Computed values

| compound | case | method | remark | ²⁵Mg nuclear quadrupole coupling constant [MHz] | Voronoi atomic spin population ρ [electrons] |
|---|---|---|---|---|---|
| periclase (MgO) | complex of a substitutional Na impurity at the Mg site and a substitutional Na impurity at the Mg site (NaMg–NaMg), charge -1, spin 1/2, about C2v symmetry, nucleus: Mg with 6 O at 2.09 to 2.11 Å, 3.43 Å from the atom with the most spin, mean of 2 alike | DD-PBE0 on HSE06 geometries | HSE06, which gave the structure, may spread the hole too far | 0.73 | -0.002 |